Computed values

Within DFT (LDA), YScSe2 [R-3m] is found to have a spin-fluctuation repulsion μs of 0.15.

B2 ScCo was studied in DFT (LDA), where its spin-fluctuation repulsion μs equals 0.50.